* 4H-SiC, Si-site Sc neighboring a C self-interstitial ($\mathrm{Sc_{Si}}$–$\mathrm{C_{i}}$), quasi-cubic Si site, spin moment 0 μB in charge state +3 and 1 μB in charge state +2: HISS (remark: the same atoms are lower as another defect; one charge is never the lowest (negative U); an unsure charge correction; such values missed their lab check) vertical emission energy if radiative (electron capture at charge +3) 2.59 eV, vertical photoionization energy (hole release from charge +3) 1.09 eV
* monoclinic HfO$_2$ (No. 14), H in an interstitial position neighboring an O self-interstitial ($\mathrm{H_{i}}$–$\mathrm{O_{i}}$), total magnetic moment 1 μB for q = -2 and 0 μB for q = -3, metastable configuration at q = -2: DFT-r2SCAN (remark: one charge is never the lowest (negative U); the pair isn't bound at some charges; such energies were too low in their lab check) vertical emission energy if radiative (electron capture at charge -2) 0.59 eV, vertical photoionization energy (electron release from charge -3) 3.84 eV
* cubic ZnS, Zn-site Ag ($\mathrm{Ag_{Zn}}$), total spin moment of 2 μB in the +1 charge state and 1 μB in the 0 charge state: DD-r²SCAN (remark: such values missed their lab check) vertical emission energy if radiative (electron capture at charge +1) 3.52 eV, vertical photoionization energy (hole release from charge +1) 0.41 eV
* h-BN (P63/mmc), vacancy of B, net spin 1 μB at charge -2 and 0 μB at charge -3, in a metastable form at charge -2: HISS (remark: an unsure charge correction; such values missed their lab check) vertical emission energy if radiative (electron capture at charge -2) 0.75 eV, vertical photoionization energy (electron release from charge -3) 3.07 eV, vertical emission energy if radiative (hole capture at charge -3) 3.19 eV, vertical photoionization energy (hole release from charge -2) 5.51 eV
* α-GaN, Ga-site Sn neighboring H in an interstitial position ($\mathrm{Sn_{Ga}}$–$\mathrm{H_{i}}$), total magnetic moment 1 μB for q = +1 and 0 μB for q = 0, metastable configuration at q = +1: HISS (remark: one charge is never the lowest (negative U); such values missed their lab check) vertical emission energy if radiative (electron capture at charge +1) 1.30 eV, vertical photoionization energy (electron release from charge 0) 3.51 eV, vertical emission energy if radiative (hole capture at charge 0) 0.55 eV, vertical photoionization energy (hole release from charge +1) 2.76 eV
* wurtzite AlN (No. 186), Al-site K ($\mathrm{K_{Al}}$), total spin moment of 1 μB in the -1 charge state and 0 μB in the -2 charge state: HISS (remark: such values missed their lab check) vertical emission energy if radiative (electron capture at charge -1) 2.95 eV, vertical photoionization energy (electron release from charge -2) 4.90 eV, vertical emission energy if radiative (hole capture at charge -2) 1.72 eV, vertical photoionization energy (hole release from charge -1) 3.67 eV
* 2H-WS$_2$ (No. 194), vacancy on the S sublattice ($\mathrm{V_{S}}$), total spin moment of 0 μB in the 0 charge state and 1 μB in the -1 charge state: DD-r²SCAN (remark: such values missed their lab check) vertical emission energy if radiative (electron capture at charge 0) 0.35 eV, vertical photoionization energy (electron release from charge -1) 0.55 eV, vertical emission energy if radiative (hole capture at charge -1) 0.96 eV, vertical photoionization energy (hole release from charge 0) 1.16 eV
* beta-Ga$_2$O$_3$, O-site S neighboring a vacancy on the Ga sublattice ($\mathrm{S_{O}}$–$\mathrm{V_{Ga}}$), 4 O around the Ga site (mean 1.84 Å) and 3 Ga around the O site (mean 1.87 Å), M = 0 μ_B for charge +1, 1 μ_B for charge 0: DFT-HSE06 (remark: one charge is never the lowest (negative U); the same atoms are lower as another defect; it has rearranged away from the named sites; the host also self-traps holes; such energies were too low in their lab check) vertical emission energy if radiative (hole capture at charge 0) 1.08 eV